According to r²SCAN, a Zn atom (bonded to 4 O at 1.87 to 2.15 Å) in amorphous indium gallium zinc oxide with an atomic ratio of In:Ga:Zn = 2:3:1 (quenched sample no. 8, free of defects) (remark: such values missed their lab check; a learned potential made the glass) has a ⁶⁷Zn C_Q of 34.2 MHz and a quadrupole asymmetry parameter η of 0.53.

According to HSE06 on r2SCAN geometries, a Zn atom (bonded to 4 O; 3.70 Å from the defect) at an O vacancy holding one H (charge -1; as H on metal; the missing O was bonded to 1 Ga and 2 Zn; nearest metals Ga at 1.7 Å, Zn at 2.0 Å, Zn at 2.3 Å, Zn at 2.8 Å and Ga at 3.6 Å) in a-GaZnO (Ga:Zn = 1:1) (remark: such values missed their lab check; a learned potential made the glass; it may ionize in a larger cell; metals trap two of the electrons) has a ⁶⁷Zn C_Q of -12.9 MHz.

At the LAK on r2SCAN geometries level, a Zn atom (bonded to 4 O; 3.65 Å from the defect) at an O vacancy (charge +2; the missing O was bonded to 3 In and 1 Ga; nearest metals In at 2.0 Å, In at 2.2 Å, Ga at 2.4 Å, In at 2.8 Å and Zn at 3.6 Å) in InGaZnO4 (amorphous, low density, 4.75 g/cm³) (remark: such values missed their lab check; a learned potential made the glass; includes a lasting rearrangement of the glass) shows a ⁶⁷Zn C_Q of 28.7 MHz.

At the r²SCAN level, a Zn atom (bonded to 4 O at 1.89 to 2.06 Å) in a-InZnO (In:Zn = 2:1) (quenched sample no. 4, free of defects) (remark: such values missed their lab check; a learned potential made the glass) shows a ⁶⁷Zn C_Q of 24.5 MHz and a quadrupole asymmetry parameter η of 0.41.

At the r²SCAN level, a Zn atom (bonded to 4 O; 3.95 Å from the defect) at interstitial H (charge -1; as a hydroxyl; nearest metals Zn at 2.2 Å, Zn at 2.3 Å, Zn at 2.3 Å, Zn at 2.4 Å and Zn at 2.5 Å) in amorphous Ga-Zn oxide (Ga:Zn = 1:5) (remark: such values missed their lab check; a learned potential made the glass; it may ionize in a larger cell; metals trap two of the electrons, and in HSE06 such forms are almost never as stable as charge +1) shows a ⁶⁷Zn C_Q of 21.2 MHz and a quadrupole asymmetry parameter η of 0.36.

According to r²SCAN, a Zn atom (bonded to 4 O; 2.53 Å from the defect) at interstitial H (charge +1; as a hydroxyl; nearest metals Zn at 2.2 Å, Zn at 2.5 Å, In at 2.6 Å, In at 2.6 Å and In at 2.8 Å) in a-InZnO (In:Zn = 1:2) (remark: such values missed their lab check; a learned potential made the glass) has a ⁶⁷Zn C_Q of -20.2 MHz and a quadrupole asymmetry parameter η of 0.42.

According to r²SCAN, a Zn atom (bonded to 4 O at 1.87 to 2.25 Å) in a-GaZnO (Ga:Zn = 1:2) (quenched sample no. 7, free of defects) (remark: such values missed their lab check; a learned potential made the glass) has a ⁶⁷Zn C_Q of 41.0 MHz and a quadrupole asymmetry parameter η of 0.19.

At the HSE06 on r2SCAN geometries level, a Zn atom (neighbours O at 1.96, 1.97 and 1.97 Å; H at 1.63 Å; nearest metal Zn at 2.86 Å; 1.63 Å from the defect) at interstitial H (charge -1; as H on metal; nearest metals Zn at 1.6 Å, In at 1.9 Å, Zn at 2.2 Å, Zn at 3.1 Å and In at 3.2 Å) in a-InZnO (In:Zn = 1:5) (remark: such values missed their lab check; a learned potential made the glass; usually not the lowest form at this charge; includes a lasting rearrangement of the glass) shows a ⁶⁷Zn C_Q of 15.8 MHz and a quadrupole asymmetry parameter η of 0.84.

At the HSE06 on r2SCAN geometries level, a Zn atom (bonded to 4 O; 2.52 Å from the defect) at an O vacancy (charge +2; the missing O was bonded to 1 In and 3 Zn; nearest metals Zn at 2.4 Å, In at 2.4 Å, Zn at 2.5 Å, Zn at 2.7 Å and Zn at 2.9 Å) in a-InZnO (In:Zn = 1:3) (remark: such values missed their lab check; a learned potential made the glass) shows a ⁶⁷Zn C_Q of 26.9 MHz.

At the HSE06 on r2SCAN geometries level, a Zn atom (neighbours O at 1.92, 1.93, 1.99 and 2.11 Å; nearest metal Zn at 2.91 Å; 2.34 Å from the defect) at interstitial H (charge +1; as a hydroxyl; nearest metals Zn at 2.3 Å, Ga at 2.6 Å, Ga at 2.7 Å, In at 2.9 Å and Zn at 2.9 Å) in amorphous indium gallium zinc oxide with an atomic ratio of In:Ga:Zn = 1:1:4 (remark: such values missed their lab check; a learned potential made the glass) shows a ⁶⁷Zn C_Q of 24.5 MHz and a quadrupole asymmetry parameter η of 0.56.

At the LAK on r2SCAN geometries level, a Zn atom (bonded to 4 O; 3.89 Å from the defect) at an O vacancy holding one H (charge -1; as H on metal; the missing O was bonded to 2 Ga and 1 Zn; nearest metals Ga at 1.4 Å, Ga at 1.8 Å, Zn at 2.8 Å, Ga at 3.2 Å and Ga at 3.3 Å) in a-GaZnO (Ga:Zn = 5:1) (remark: such values missed their lab check; a learned potential made the glass; metals trap two of the electrons) shows a ⁶⁷Zn C_Q of 40.3 MHz.

According to LAK on r2SCAN geometries, a Zn atom (bonded to 4 O; 2.44 Å from the defect) at an O vacancy holding two H (charge +2; as one H on metal and a hydroxyl; the missing O was bonded to 4 In; nearest metals In at 2.2 Å, In at 2.2 Å, In at 2.5 Å, Zn at 3.0 Å and In at 3.1 Å) in amorphous In-Ga-Zn oxide (In:Ga:Zn = 2:1:3) (remark: such values missed their lab check; a learned potential made the glass; includes a lasting rearrangement of the glass) has a ⁶⁷Zn C_Q of -21.7 MHz.